Calculated properties

hexagonal B₄BeMo (No. 187) by time-dependent LDA -> main EELS peak energy (TDDFT) 24.6 eV
rhombohedral Cl₆KS (No. 166) by time-dependent LDA -> main EELS peak energy (TDDFT) 23.4 eV
wurtzite MgS (P63mc) by time-dependent LDA -> main EELS peak energy (TDDFT) 16.0 eV
hexagonal MoNiP₂ (No. 194) by time-dependent LDA -> main EELS peak energy (TDDFT) 23.1 eV
rhombohedral Hf₂OsV₃ (No. 166) by time-dependent LDA -> main EELS peak energy (TDDFT) 21.1 eV
orthorhombic B₄CrHf (No. 65) by time-dependent LDA -> main EELS peak energy (TDDFT) 23.9 eV
Ni3Sn-type MoRh₃ by time-dependent LDA -> main EELS peak energy (TDDFT) 29.2 eV
cubic AlBr₆Cs₂Li (No. 225) by time-dependent LDA -> main EELS peak energy (TDDFT) 20.3 eV
tetragonal BeMgS₂ (No. 122) by time-dependent LDA -> main EELS peak energy (TDDFT) 18.3 eV
tetragonal Li₂MgS₄Si (No. 82) by time-dependent r2SCAN -> main EELS peak energy (TDDFT) 18.0 eV
tetragonal lithium disulfide (Li₂S₂) (No. 136) by time-dependent LDA -> main EELS peak energy (TDDFT) 17.2 eV
tetragonal AlCr₂Si₅Tc (No. 107) by time-dependent LDA -> main EELS peak energy (TDDFT) 21.5 eV
rhombohedral B₂Pt₃ (No. 167) by time-dependent LDA -> main EELS peak energy (TDDFT) 29.3 eV
cubic Cl₆Cs₂KY (No. 225) by time-dependent LDA -> main EELS peak energy (TDDFT) 21.4 eV
orthorhombic IrSiV (No. 62) by time-dependent r2SCAN -> main EELS peak energy (TDDFT) 23.3 eV
diaspore (aluminum oxyhydroxide) by time-dependent r2SCAN -> main EELS peak energy (TDDFT) 26.1 eV
rhombohedral I₃LiMg (No. 146) by time-dependent LDA -> main EELS peak energy (TDDFT) 15.6 eV
ReIr3B2 (I4/mmm) by time-dependent LDA -> main EELS peak energy (TDDFT) 29.0 eV
tetragonal Rb₅S₄Tl (No. 111) by time-dependent LDA -> main EELS peak energy (TDDFT) 22.2 eV
monoclinic aluminum arsenate (AlAsO₄) (No. 13) by time-dependent r2SCAN -> main EELS peak energy (TDDFT) 27.7 eV
Ru2B3 (P63/mmc) by time-dependent LDA -> main EELS peak energy (TDDFT) 27.9 eV
hexagonal Os₃Tc (No. 194) by time-dependent LDA -> main EELS peak energy (TDDFT) 30.8 eV
VMoC2 (P63/mmc) by time-dependent LDA -> main EELS peak energy (TDDFT) 26.9 eV
cubic cesium aluminate (CsAlO₂) (No. 227) by time-dependent r2SCAN -> main EELS peak energy (TDDFT) 23.7 eV